Calculated properties

crystal & symmetry & case & observed & method & result \\
\hline
Pd4S & P-421c & - & - & revTPSS & average volume per atom 14 Å3/atom \\
YRh3C & Pm-3m, No. 221 & (110) face & - & DFT-r2SCAN & work function 3.8 eV \\
trigonal Y2O2S & - & - & - & DFT-HSE06 & theoretical minimum vertical gap between the valence and conduction bands 4.39 eV \\
orthorhombic Y3Ge5 & - & - & - & DFT-r2SCAN & magnetic moment 0.0 Bohr magnetons per atom \\
TlNb6Te3S5 & P-6, No. 174 & - & - & r²SCAN+rVV10 & mass per unit volume 7.20 g/cm³; decomposition energy (negative if stable) 22 meV atom⁻¹; E_coh 5.37 eV/atom; N(EF) 0.28 per eV per atom \\
SmPtGe & Pnma, No. 62 & (100) face & - & DFT-r2SCAN & γ_surf 1.4 J m⁻² \\
zinc-blende InN & - & - & density 6.97 g/cm³ (cubic, X-ray); InN (P63mc): cohesive energy 3.86 eV per atom (heats of formation) & DFT-r2SCAN & mass per unit volume 6.85 g/cm³; decomposition energy (negative if stable) 13 meV atom⁻¹; E_coh 3.68 eV/atom; N(EF) 0.00 per eV per atom \\
Ca4PBr5 & C2/m, No. 12 & temperature: 300, bands: hse06, carriers: electrons, doping: 19 & - & AMSET without the carriers' screening of phonons (r²SCAN's bands fitted to HSE06's, with spin-orbit coupling) & electron mobility at room temperature (AMSET) 16 cm2/V·s; AMSET-calculated n-type mobility at room temperature along the axis with the second-highest mobility 20 cm2/V·s; POP share of the total electron scattering rate at room temperature (pure crystal) 97 %; inverse electron lifetime due to polar phonons in the impurity-free crystal at room temperature 189.6 per ps; AMSET carrier mobility at an n-type doping level of 10¹⁹ cm⁻³ and T = 300 K 12 cm2/V·s; electrical conductivity at an electron concentration of 10¹⁹ cm⁻³ and 300 K (AMSET) 19 S/cm \\
Ba3Ge2Sb4 & P21/c & - & - & HSE06 with spin-orbit coupling where it matters, over all directions & average electron effective mass 0.65 m_0 \\
Ga3VO7 & R3m, No. 160 & - & - & DFT-HSE06 & theoretical bandgap energy 5.0 eV \\
MgZr2O5 & Cmcm, No. 63 & (110) face & - & DFT-r2SCAN & γ_surf 0.9 J m⁻² \\
CuGa5Te8 & P-42m, No. 111 & - & - & DFT-r2SCAN & shear modulus G 22 GPa; Young modulus 54 GPa \\